First-principles data

* La2Zn3Si (space group Fmmm): HSE06 enthalpy of formation -0.53 eV/atom